DFT results

At the MACE-MPA-0 (machine-learned potential) level, MgZnO₂ (R3̄m) shows an energy relative to the Fmm2 structure of 28.61 meV/atom.